Calculated properties

r²SCAN+rVV10 gives the reaction [C6H5O]* + MoO2Cl2 → Cl* + [C6H5O]MoO2Cl at a full inhibitor layer of phenol (bound by phenol → C6H5O* + H*; 1.7 per nm²) on a-Si<sub>3</sub>N<sub>4</sub> surface bearing 4.3 NH<sub>2</sub> groups and 4.3 NH groups per nm² (1.16 nm² cell) (remark: one patch of a glass that a learned potential made; the slab has a lower form) a length of the reacting Mo–O bond in the transition-state structure of 2.36 Å, a length of the reacting Cl–Si bond in the transition-state structure of 2.22 Å, a length of the reacting Mo–Cl bond in the transition-state structure of 3.14 Å and a length of the reacting O–Si bond in the transition-state structure of 1.91 Å. r²SCAN+rVV10 gives the reaction Mo(CO)6 → Mo(CO)5* + CO at a full inhibitor layer of trichloro(propyl)silane (bound by Si(nPr)Cl3 + H* → SiC3H7Cl2* + HCl; 2.7 per nm²), less one molecule per cell, on amorphous Al<sub>2</sub>O<sub>3</sub> surface with an OH density of 7.2 nm⁻² (1.11 nm² cell) (remark: an unconfirmed saddle; one patch of a glass that a learned potential made; the slab has a lower form) a length of the reacting Mo–O bond in the transition-state structure of 2.78 Å and a length of the reacting Mo–C bond in the transition-state structure of 2.90 Å. r²SCAN+rVV10 predicts that the reaction Mo(CO)6 → Mo(CO)5* + CO at a full inhibitor layer of methanesulfonic acid (bound by MeSO3H + OH* → CH3SO3* + H2O; 3.4 per nm²), less one molecule per cell, on amorphous SiO<sub>2</sub> surface with an OH density of 4.1 nm⁻² (1.45 nm² cell) (remark: one patch of a glass that a learned potential made; the slab has a lower form) has a length of the reacting Mo–O bond in the transition-state structure of 3.32 Å and a length of the reacting Mo–C bond in the transition-state structure of 3.67 Å.